With DFT-PBE, we obtain for SnSi2GeO8 [Pmmm] (remark: doubtful: the cell and its end members may not have kept one structure) a mixing energy relative to SnSi3O8 and SnGe3O8 in the Pmmm structure of 40.15 meV per atom.